Computed values

vdW-DF-cx gives ScInAl2N4 (space group P-4m2) an effective mass of electrons of 0.26 m₀.

PET-OMat-S+D3(BJ) (machine-learned potential) gives Cd6SeS5 (space group P-62m) (remark: without LO-TO splitting) a highest Γ-point phonon frequency of 256 cm^-1.

DFT-PBEsol gives ScTaB4 (space group P6/mmm) (lattice parameters set to ScVB4 values) a calculated electronic band gap of 0.0 eV.

WC gives Fe2Si (space group P-3m1) a net spin moment of 0.7 μB per atom.

HISS predicts that Cd8S2Te5Se (space group P1) has a calculated electronic band gap of 1.9 eV.

PBEsol+DMFT gives TiPdSn (space group F-43m) (lattice parameters set to HfPdSn values) a highest long-lived on-site d-electron moment in the paramagnetic (PM) phase of 0.000 μB and a largest instantaneous d-shell magnetic moment of 1.648 μB.

PET-MAD-S 1.6 (machine-learned potential) predicts that InGa3PSb3 (space group Amm2) has a volume per atom of 28 Å³/atom.

DFT-r2SCAN gives Al2In (space group C2/m) (remark: without LO-TO splitting) a highest Γ-point phonon frequency of 281 cm^-1.